Calculated properties

| compound | space group | case | method | result | experiment |
|---|---|---|---|---|---|
| Sb2Se3 | - | sheet | r2SCAN meta-GGA | computed width of the largest electronic gap close to E_F 0.968 eV; computed occupied-unoccupied gap 0.968 eV | - |
| β-NaFeO2-type zinc germanium nitride(100) surface | - | 11.0 Å film | PET-OMAD-S (machine-learned potential) | surface energy γ 1.69 J m⁻² | - |
| In2AlPAs2 | P3m1 | neutral point defect V_In (next to 1 As and 3 P), 24-atom cell | AM05 | computed width of the largest electronic gap close to E_F 0.499 eV; computed occupied-unoccupied gap 0.000 eV | - |
| 2H-silicon carbide | P6_3mc | point defect P_Si, 6.25% P | DFT (PBE) | a 3.088 Å; lattice constant c 5.064 Å; mean dopant–neighbour distance over the 4 closest atoms 1.836 Å; ΔV/V (per-atom volumes) -0.473 % | - |
| Co3Ga | P63/mmc | (0001) surface, 6.1 Å film | r2SCAN meta-GGA | net spin moment 1.25 Bohr magnetons per atom | - |
| LiPd2AsO4 | P4/nmm | - | DFT (PBE) | D_calc 5.714 g cm⁻³; average nearest-neighbor distance ⟨d_NN⟩ 1.996 Å; a 6.840 Å; lattice constant c 4.456 Å; average distance between As and its 4 nearest neighbours 2.003 Å | - |
| AuBi2(111) surface | Fm-3m | 12.3 Å film | MACE-MPA-0 (machine-learned potential) | surface energy γ 0.31 J m⁻² | - |
| marcasite FeTe2 | Pnnm | (010) surface, 9.2 Å film | PET-OMat-S (machine-learned potential) | surface energy γ 0.67 J m⁻² | - |
| ZrMoCN | P3m1 | - | DFT-LDA | elastic constant C13 176.5 GPa; elastic constant C33 623.1 GPa; elastic constant C44 147.7 GPa | - |
| H5As3O10 (triarsenic acid) | P-1 | 2D sheet, 1 layer | PBEsol+D3(BJ) | VBM depth below vacuum 7.37 eV | - |
| MnS (manganese monosulfide) | Fm-3m | (110) face, 8.5 Å film | DFT-LDA | surface energy γ 1.02 J m⁻² | - |
| SiGe5N8 | I-4 | - | DFT (PBEsol) | computed band gap 2.25 eV | - |
| zinc blende ZnSe(110) surface | - | 6.1 Å film | DFT (PBEsol) | surface energy γ 0.44 J m⁻² | surface energy = 0.6 J/m² ((110) face, fracture energy, fracture experiments) |
| HfSiC2 | P63mc | neutral Hf vacancy, 32-atom cell | DFT (PBE) | computed width of the largest electronic gap close to E_F 0.386 eV; computed occupied-unoccupied gap 0.000 eV | - |
| ordered Hg0.25Zn0.75S(010) surface | Cm | 7.9 Å film | HSE06@PBE | CBM depth below vacuum 3.88 eV | - |
| PtSeTe | P3m1 | - | rev-vdW-DF2 | average DOS within approximately ±0.2 eV of the Fermi level 0.319 states/eV per atom | - |